MACE-MPA-0 (machine-learned potential) gives the (100) surface of CdZn2Te3 in I-4m2 (11.0 Å film) a surface energy of 0.18 J/m². RPBE gives the (11-20) intermetallic Li3InGa surface in R3m, No. 160 (6.9 Å thin film) a surface energy of 0.65 J/m². MACE-MPA-0 (machine-learned potential) gives the (100) ordered In0.8Ga0.2Te surface in C2/m, No. 12 (18.6 Å thin film) a surface energy of 0.24 J/m². DFT-PBE predicts that the (001) rock-salt AlN surface (4.0 Å thin film) has a surface energy of 1.31 J/m². DFT (LDA) gives the (11-20) NbSi2C3 surface in P3m1, No. 156 (6.3 Å thin film) (remark: doubtful: it includes the strain energy of another functional's geometry) a surface energy of 2.43 J/m². DFT-PBEsol gives the (11-20) surface of lutetium platinum bismuth antimonide (Lu2Pt2BiSb) in R3m, No. 160 (4.6 Å thin film) a surface energy of 1.20 J/m². RPBE gives the (11-20) surface of GaAlBi2 in P3m1 (6.7 Å film) (remark: doubtful: it includes the strain energy of another functional's geometry) a surface energy of 0.20 J/m². vdW-DF-cx predicts that the (11-20) surface of delafossite AgInO2 in R-3m (9.9 Å film) (remark: doubtful: it includes the strain energy of another functional's geometry) has a surface energy of 1.15 J/m². DFT-PBE predicts that the (100) ordered Sn0.5Ge0.5O2 surface in Cmmm, No. 65 (13.1 Å thin film) has a surface energy of 0.96 J/m². DFT-PBE gives the (110) half-Heusler YAuSn surface (4.7 Å thin film) (remark: doubtful: it includes the strain energy of another functional's geometry) a surface energy of 1.10 J/m². DFT-PBE predicts that the (110) surface of niobium phosphide (NbP) in I41md, No. 109 (10.6 Å thin film) has a surface energy of 2.17 J/m². DFT (LDA) gives the (110) surface of Mg2SSe in P4/mmm (8.0 Å film) (remark: doubtful: it includes the strain energy of another functional's geometry) a surface energy of 0.59 J/m². DFT-PBE gives the (100) ZrTiGeSi3 surface in C2, No. 5 (4.3 Å thin film) (remark: doubtful: it includes the strain energy of another functional's geometry) a surface energy of 1.47 J/m². PET-OMat-S+D3(BJ) (machine-learned potential) gives the (11-20) ordered Sc0.5In0.5N surface in P3m1, No. 156 (7.1 Å thin film) a surface energy of 1.76 J/m². PBE+D3(BJ) gives the (11-20) LuCuNI surface in P3m1, No. 156 (3.7 Å thin film) a surface energy of 0.89 J/m². DFT-PBEsol gives the (110) surface of VTaC2 in P4/mmm (6.5 Å film) (remark: doubtful: it includes the strain energy of another functional's geometry) a surface energy of 1.79 J/m².